At the transition-state theory on optB88-vdW//r²SCAN+rVV10 level, tetrakis(dimethylamido)hafnium adsorbed on β-Si$_3$N$_4$(0001) with surface group densities of 6.0 nm⁻² (OH) and 6.0 nm⁻² (NH) (1.50 nm² periodic slab model) (remark: not checked against measurements; the slab has a lower form) shows an Arrhenius activation energy for molecular desorption (250 °C) of 1.09 eV, a log10 of the rate coefficient for molecular desorption in s⁻¹ at 150 °C of 7.6, a log10 of the rate coefficient for molecular desorption in s⁻¹ at 250 °C of 10.1, a log10 of the rate coefficient for molecular desorption in s⁻¹ at 350 °C of 11.8 and a log10 of the rate coefficient for molecular desorption in s⁻¹ at 450 °C of 13.0. According to transition-state theory on rev-vdW-DF2//r²SCAN+rVV10, dicarbonyl(methylcyclopentadienyl)(nitrosyl)molybdenum adsorbed on a full inhibitor layer of bis(dimethylamino)dimethylsilane (bound by SiMe2(NMe2)2 + H* → SiC4H12N* + C2H7N; 1.8 per nm²), less one molecule per cell, on amorphous Al$_2$O$_3$ with 7.2 OH/nm² (1.11 nm² periodic slab model) (remark: not checked against measurements; one patch of a glass that a learned potential made; the slab has a lower form; with estimated vibrations) has an Arrhenius activation energy for molecular desorption (250 °C) of 0.83 eV, a log10 of the rate coefficient for molecular desorption in s⁻¹ at 150 °C of 9.3, a log10 of the rate coefficient for molecular desorption in s⁻¹ at 250 °C of 11.2 and a log10 of the rate coefficient for molecular desorption in s⁻¹ at 350 °C of 12.5. At the transition-state theory on optB88-vdW//r²SCAN+rVV10 level, bis(ethylcyclopentadienyl)ruthenium adsorbed on a full inhibitor layer of acetylacetone (enol) (bound by Hacac → C5H7O2* + ½ H2; 2.7 per nm²) on bare W(110) (1.48 nm² cell) (remark: not checked against measurements; with estimated vibrations) shows an Arrhenius activation energy for molecular desorption (250 °C) of 0.85 eV, a log10 of the rate coefficient for molecular desorption in s⁻¹ at 150 °C of 8.1, a log10 of the rate coefficient for molecular desorption in s⁻¹ at 250 °C of 10.1 and a log10 of the rate coefficient for molecular desorption in s⁻¹ at 350 °C of 11.4. At the transition-state theory on rev-vdW-DF2//r²SCAN+rVV10 level, MoCl5 adsorbed on a full inhibitor layer of trimethoxy(phenyl)silane (bound by SiPh(OMe)3 + H* → SiC8H11O2* + CH4O; 2.1 per nm²), less one molecule per cell, on amorphous SiO$_2$ with 4.1 OH/nm² (1.45 nm² periodic slab model) (remark: not checked against measurements; one patch of a glass that a learned potential made; the reference layer relaxed to a lower form; the slab has a lower form; with estimated vibrations) shows an Arrhenius activation energy for molecular desorption (400 °C) of 0.99 eV, a log10 of the rate coefficient for molecular desorption in s⁻¹ at 250 °C of 8.1, a log10 of the rate coefficient for molecular desorption in s⁻¹ at 400 °C of 10.3 and a log10 of the rate coefficient for molecular desorption in s⁻¹ at 550 °C of 11.6. According to transition-state theory on r²SCAN+rVV10, tricarbonyl(trimethylenemethane)ruthenium adsorbed on a full inhibitor layer of ethanol (bound by EtOH + OH* → C2H5O* + H2O; 5.9 per nm²), less one molecule per cell, on amorphous HfO$_2$ with 6.7 OH/nm² (1.19 nm² periodic slab model) (remark: not checked against measurements; one patch of a glass that a learned potential made; with estimated vibrations) has an Arrhenius activation energy for molecular desorption (250 °C) of 0.56 eV, a log10(ν$_{des}$ / s⁻¹) for desorption of the intact molecule at 250 °C of 17.6, a log10 of the rate coefficient for molecular desorption in s⁻¹ at 150 °C of 10.9, a log10 of the rate coefficient for molecular desorption in s⁻¹ at 250 °C of 12.2 and a log10 of the rate coefficient for molecular desorption in s⁻¹ at 350 °C of 13.0. According to transition-state theory on optB88-vdW//r²SCAN+rVV10, tetrakis(dimethylamido)hafnium adsorbed on a full inhibitor layer of acetylacetone (enol) (bound by Hacac → C5H7O2* + ½ H2; 2.7 per nm²) on bare Cu(111) (1.48 nm² cell) (remark: not checked against measurements; includes a rearrangement of the surface; the inhibitors move aside, over an unknown barrier; with estimated vibrations) has an Arrhenius activation energy for molecular desorption (250 °C) of 1.48 eV, a log10 of the rate coefficient for molecular desorption in s⁻¹ at 150 °C of 4.6, a log10 of the rate coefficient for molecular desorption in s⁻¹ at 250 °C of 8.0 and a log10 of the rate coefficient for molecular desorption in s⁻¹ at 350 °C of 10.3. According to transition-state theory on rev-vdW-DF2//r²SCAN+rVV10, MoOCl4 adsorbed on a full inhibitor layer of ethanol (bound by EtOH → C2H5O* + ½ H2; 5.9 per nm²) on bare molybdenum(110) (1.54 nm² periodic slab model) (remark: not checked against measurements; the adsorbed precursor is ionized, so this holds only at about one per cell; with estimated vibrations) has an Arrhenius activation energy for molecular desorption (400 °C) of 2.26 eV, a log10 of the rate coefficient for molecular desorption in s⁻¹ at 250 °C of -5.3, a log10 of the rate coefficient for molecular desorption in s⁻¹ at 400 °C of -0.4 and a log10 of the rate coefficient for molecular desorption in s⁻¹ at 550 °C of 2.7. According to transition-state theory on optB88-vdW//r²SCAN+rVV10, MoO2Cl2 adsorbed on a full inhibitor layer of butylphosphonic acid (bound by BuPO3H2 + OH* → PC4H10O3* + H2O; 4.7 per nm²), less one molecule per cell, on amorphous Ta$_2$O$_5$ with 4.7 OH/nm² (1.27 nm² periodic slab model) (remark: not checked against measurements; one patch of a glass that a learned potential made; the reference layer relaxed to a lower form; the slab has a lower form; with estimated vibrations) has an Arrhenius activation energy for molecular desorption (400 °C) of 1.23 eV, a log10 of the rate coefficient for molecular desorption in s⁻¹ at 250 °C of 6.0, a log10 of the rate coefficient for molecular desorption in s⁻¹ at 400 °C of 8.7 and a log10 of the rate coefficient for molecular desorption in s⁻¹ at 550 °C of 10.3. According to transition-state theory on r²SCAN+rVV10, methoxo(methyl)bis(methylcyclopentadienyl)hafnium adsorbed on a full inhibitor layer of acetylacetone (enol) (bound by Hacac → C5H7O2* + ½ H2; 2.5 per nm²) on bare ruthenium(0001) (1.57 nm² periodic slab model) (remark: not checked against measurements; with estimated vibrations) has an Arrhenius activation energy for molecular desorption (250 °C) of 0.89 eV, a log10(ν$_{des}$ / s⁻¹) for desorption of the intact molecule at 250 °C of 18.8, a log10 of the rate coefficient for molecular desorption in s⁻¹ at 150 °C of 8.1, a log10 of the rate coefficient for molecular desorption in s⁻¹ at 250 °C of 10.1 and a log10 of the rate coefficient for molecular desorption in s⁻¹ at 350 °C of 11.5. According to transition-state theory on r²SCAN+rVV10, MoO2Cl2 adsorbed on a full inhibitor layer of bis(dimethylamino)dimethylsilane (bound by SiMe2(NMe2)2 → SiC4H12N* + C2H6N*; 1.1 per nm²), less one molecule per cell, on clean TiN(100) surface (1.78 nm² periodic slab model) (remark: not checked against measurements; its electronic state is in doubt; with estimated vibrations) has an Arrhenius activation energy for molecular desorption (400 °C) of 5.09 eV, a log10(ν$_{des}$ / s⁻¹) for desorption of the intact molecule at 400 °C of 19.1, a log10 of the rate coefficient for molecular desorption in s⁻¹ at 250 °C of -30.0, a log10 of the rate coefficient for molecular desorption in s⁻¹ at 400 °C of -19.0 and a log10 of the rate coefficient for molecular desorption in s⁻¹ at 550 °C of -12.1. According to transition-state theory on HSE06-D3(BJ)//r²SCAN+rVV10, tricarbonyl(trimethylenemethane)ruthenium adsorbed on OH-terminated wz-CoO(0001), 5.7 bridge-bonded OH per nm², a model for cobalt's native oxide (1.40 nm² periodic slab model) (remark: not checked against measurements) has an Arrhenius activation energy for molecular desorption (250 °C) of 0.56 eV, a log10 of the rate coefficient for molecular desorption in s⁻¹ at 150 °C of 10.3, a log10 of the rate coefficient for molecular desorption in s⁻¹ at 250 °C of 11.6, a log10 of the rate coefficient for molecular desorption in s⁻¹ at 350 °C of 12.5 and a log10 of the rate coefficient for molecular desorption in s⁻¹ at 450 °C of 13.1. According to transition-state theory on r²SCAN+rVV10, tricarbonyl(trimethylenemethane)ruthenium adsorbed on a full inhibitor layer of butylphosphonic acid (bound by BuPO3H2 + OH* → PC4H10O3* + H2O; 3.4 per nm²) on amorphous TiO$_2$ with 4.1 OH/nm² (1.46 nm² periodic slab model) (remark: not checked against measurements; one patch of a glass that a learned potential made; with estimated vibrations) has an Arrhenius activation energy for molecular desorption (250 °C) of 0.62 eV, a log10(ν$_{des}$ / s⁻¹) for desorption of the intact molecule at 250 °C of 17.6, a log10 of the rate coefficient for molecular desorption in s⁻¹ at 150 °C of 10.2, a log10 of the rate coefficient for molecular desorption in s⁻¹ at 250 °C of 11.6 and a log10 of the rate coefficient for molecular desorption in s⁻¹ at 350 °C of 12.6.